DFT results

formula, symmetry, theory, mean Bader charge (Sc) [e], mean Bader charge (Pd) [e], mean Bader charge (Ag) [e], mean Bader charge (Al) [e]
ScPdAgAl, "F-43m, cubic", r²SCAN, 1.60, -1.52, -1.02, 0.94